First-principles data

Within transition-state theory on HSE06-D3(BJ)//r²SCAN+rVV10, the etch step (*Si)3SiF + H(g) → (*Si)2SiHF + *Si• (H• breaking the Si-Si back bond) on Si(111) with one F on each top Si atom (1.15 nm² cell) (remark: this method missed its lab check on barriers; semilocal DFT tends to lower or remove radicals' barriers; the saddle may be that of another motion) is found to have a log10 of the rate of crossing the barrier in s⁻¹ (from the gas at 1 Torr, per free site, 25 °C) of 4.5, a log10 of the rate of crossing the barrier in s⁻¹ (from the gas at 1 Torr, per free site, 250 °C) of 4.8 and a log10 of the rate of crossing the barrier in s⁻¹ (from the gas at 1 Torr, per free site, 600 °C) of 5.0.
Within transition-state theory on HSE06-D3(BJ)//r²SCAN+rVV10, the etch step (*O)3SiF + COF2(g) → (*O)2SiF2 + *OCOF (COF2 breaking the Si-O back bond) on noncrystalline SiO2 surface with 4.1 OH per 100 Å² (at the Si that starts bonded to F at 1.58, O at 1.60, O at 1.61 and O at 1.63 Å, whose 1.63 Å bond breaks, 1.45 nm² cell) (remark: r2SCAN+rVV10 missed its lab check on barriers; one patch of a glass that a learned potential made; one site of one small amorphous model; the reference surface relaxed to a lower form; the surface is metastable, as it has a lower form) is found to have a log10 of the rate of crossing the barrier in s⁻¹ (from the gas at 1 Torr, per free site, 25 °C) of -28.6, a log10 of the rate of crossing the barrier in s⁻¹ (from the gas at 1 Torr, per free site, 250 °C) of -16.1, a log10 of the rate of crossing the barrier in s⁻¹ (from the gas at 1 Torr, per free site, 600 °C) of -9.3, a log10 of the rate constant of crossing the barrier in s⁻¹ (from the adsorbed state, 25 °C) of -23.8, a log10 of the rate constant of crossing the barrier in s⁻¹ (from the adsorbed state, 250 °C) of -8.9 and a log10 of the rate constant of crossing the barrier in s⁻¹ (from the adsorbed state, 600 °C) of -1.0.